clean TiN(100) surface, reaction benzotriazole → C6H4N3* + H* (by N-H scission, with the H going to the surface's N), in-plane cell area 1.16 nm² by RPBE//r2SCAN+rVV10 (remark: not checked against measurements) => reaction energy with the products still adsorbed, referenced to the separated reactants -0.05 eV
the reaction CH3C(CH2)C(CH3)CH3* → dmbd* + H* on Ru(0001), dmbd: 2,3-dimethylbutadiene by optB88-vdW//rev-vdW-DF2 (remark: not checked against measurements) => ΔE of reaction with adsorbates at infinite separation -0.43 eV